Simulation summary

Calculations on the aqueous cleavage of the Si-O bond of Si(OH)2-O in the ring Si(OH)2O(SiH2O)4 (a cluster model of SiO2) by water (helped by NH3) (3 further explicit waters, etchant at 1 mol/L, associative path) with ωB97M-V/C-PCM//B3LYP-D4 (remark: this method missed its lab check) yield an overall free-energy barrier ΔG‡ (25 °C, largest climb from the reactants or any earlier minimum) of 60.1 kJ/mol and a log10 of the pseudo-first-order Eyring rate constant per bond in s⁻¹ at 25 °C and 1 mol/L etchant of 2.3.
Calculations on aqueous Si-Si bond cleavage of SiH₂-Si by water with H₃PO₄ assisting, ten-atom silicon cage capped with H, edge site, as on the (100) face (cluster model) (3 additional explicit waters, etchant concentration 1 mol/L, direct mechanism with no adduct formation, alternative to the lowest-energy path located) with PBE0-D3(BJ)/SMD//B3LYP-D4 (remark: this method missed its lab check) yield an overall free-energy barrier ΔG‡ (25 °C, largest climb from the reactants or any earlier minimum) of 133.3 kJ/mol.
With ωB97M-V/SMD//B3LYP-D4, we obtain for the aqueous cleavage of the Ta-O bond of TaO(OH)2-OTaO(OH)2 (a cluster model of Ta2O5) by NH3 (3 further explicit waters, etchant at 1 mol/L, a path on which the metal first binds the new group) (remark: this method missed its lab check; the metal has fewer neighbors than in many solids, so may react far more easily than its film; the metal may hold too few waters; ωB97M-V's barriers on metals are below measured ones; forms with a further bridge, which can be much lower, were left out) an activation free energy at 25 °C (largest rise from the reactants or any earlier minimum, on or off the pathway) of 68.3 kJ/mol and a log10 of the pseudo-first-order Eyring rate constant per bond in s⁻¹ at 25 °C and 1 mol/L etchant of 0.8.
Calculations on In–P bond oxidation in In(OH)₂(H₂O)-PH₂ (InP cluster model) by aqueous Br₂ (3 extra explicit H2O, [etchant] = 1 M, multistep oxidation pathway) with ωB97M-V/SMD//B3LYP-D4 (remark: this method missed its lab check; rough, as its top isn't a saddle; the metal has fewer neighbors than in many solids, so may react far more easily than its film; the metal may hold too few waters; ωB97M-V's barriers on metals are below measured ones) yield an overall free-energy barrier ΔG‡ (25 °C, largest climb from the reactants or any earlier minimum) of 10.2 kJ/mol and a log10 of the pseudo-first-order Eyring rate constant per bond in s⁻¹ at 25 °C and 1 mol/L etchant of 11.0.
With ωB97M-V/C-PCM//B3LYP-D4, we obtain for the aqueous oxidation of the Si-Si bond of SiF3-SiH2F (a cluster model of silicon) by H2O2 (3 further explicit waters, etchant at 1 mol/L, an alternative to the lowest path found, multistep oxidation) (remark: this method missed its lab check) an overall free-energy barrier ΔG‡ (25 °C, largest climb from the reactants or any earlier minimum) of 52.2 kJ/mol.
With r2SCAN-D4/SMD//B3LYP-D4, we obtain for Si-O bond breaking by HF in the water-solvated Si(CH₃)F₂-OSiH₃ cluster model of a low-permittivity organosilicate (3 additional explicit water molecules, 1 M etchant, associative pathway, not the lowest path found) (remark: this method missed its lab check) an overall free-energy barrier ΔG‡ (25 °C, largest climb from the reactants or any earlier minimum) of 48.6 kJ/mol.
Calculations on the aqueous cleavage of the W-O bond of WO2(OH)-OWO2OH (a cluster model of WO3) by HBr (3 further explicit waters, etchant at 1 mol/L, its parts already together, a path on which the metal first binds the new group) with ωB97M-V/SMD//B3LYP-D4 (remark: this method missed its lab check; the metal has fewer neighbors than in many solids, so may react far more easily than its film; the metal may hold too few waters; ωB97M-V's barriers on metals are below measured ones; forms with a further bridge, which can be much lower, were left out) yield an overall free-energy barrier ΔG‡ (25 °C, largest climb from the reactants or any earlier minimum) of 58.8 kJ/mol and a log10(k_Eyring/s⁻¹) per bond at 25 °C with 1 mol/L pre-associated etchant of 2.5.
With PBE0-D3(BJ)/SMD//B3LYP-D4, we obtain for the wet-etch step in which H₃PO₄ in water breaks the Si-O bond of the SiO₂ cluster model Si(OH)₂F-OSiH₃ (associative pathway, 2 additional explicit waters, etchant concentration 1 mol/L) (remark: this method missed its lab check) an overall free-energy barrier ΔG‡ (25 °C, largest climb from the reactants or any earlier minimum) of 51.9 kJ/mol and a log10 of the pseudo-first-order Eyring rate constant per bond in s⁻¹ at 25 °C and 1 mol/L etchant of 3.7.
With ωB97M-V/C-PCM//B3LYP-D4, we obtain for the aqueous cleavage of the Ge-O bond of GeH(GeH3)2-OH (a cluster model of germanium) by acid hydrolysis with H3O⁺ (associative pathway, 3 additional explicit waters, etchant concentration 1 mol/L) (remark: this method missed its lab check; rough, as its top isn't a saddle) an overall free-energy barrier ΔG‡ (25 °C, largest climb from the reactants or any earlier minimum) of 48.3 kJ/mol and a log10 of the pseudo-first-order Eyring rate constant per bond in s⁻¹ at 25 °C and 1 mol/L etchant of 4.3.
Calculations on the aqueous cleavage of the Ge-N bond of GeF3-NH2 (a cluster model of the oxidised surface of a nitride of Ge) by OH⁻ (3 further explicit waters, etchant at 1 mol/L, an alternative to the lowest path found, associative path) with DLPNO-CCSD(T)/CBS//B3LYP-D4 plus ωB97M-V/SMD solvation (remark: this method missed its lab check) yield an overall free-energy barrier ΔG‡ (25 °C, largest climb from the reactants or any earlier minimum) of 48.2 kJ/mol.
With ωB97M-V/SMD//B3LYP-D4, we obtain for the rupture of the Si–N bond of Si(NH₂)(OH)₂-NHSiH₃ (a molecular model of silicon nitride) by the HF₂⁻ anion together with the NH₄⁺ cation in water (associative route in 1 M pre-associated etchant with 3 extra explicit solvent waters) (remark: this method missed its lab check; probably overstates the barrier, as another protonated group would leave first; ωB97M-V's Si-N barriers are far below those from measured etch rates) an overall free-energy barrier ΔG‡ (25 °C, largest climb from the reactants or any earlier minimum) of 52.4 kJ/mol and a log10(k_Eyring/s⁻¹) per bond at 25 °C with 1 mol/L pre-associated etchant of 3.6.
Calculations on the aqueous cleavage of the Ga-O bond of Ga(OH)2(H2O)-OIn(OH)2(H2O) (a cluster model of an oxide of In, Ga, Zn or Sn, such as IGZO or ITO) by H2O2 (keeping its O-O bond) (3 additional explicit water molecules, 1 M etchant, pathway in which the metal first binds the incoming group) with ωB97M-V/SMD//B3LYP-D4 (remark: this method missed its lab check; the metal has fewer neighbors than in many solids, so may react far more easily than its film; the metal may hold too few waters; ωB97M-V's barriers on metals are below measured ones; forms with a further bridge, which can be much lower, were left out) yield an overall free-energy barrier ΔG‡ (25 °C, largest climb from the reactants or any earlier minimum) of 39.1 kJ/mol and a log10 of the pseudo-first-order Eyring rate constant per bond in s⁻¹ at 25 °C and 1 mol/L etchant of 5.9.